Computed values

crystal, space group, theory, remark, formation energy from the elements [eV/atom]
ScZr5N6, C2/m, r2SCAN meta-GGA, -, -2.01
Mn3Ni2, P4/mmm, DFT-LDA, doubtful: it includes the strain energy of another functional's geometry, 0.23
Pb3Mg2Se2Te3, Immm, PET-MAD-S 1.6 (machine-learned potential), -, -0.78
Pb3STeSe, C2/m, MACE-MPA-0 (machine-learned potential), -, -0.49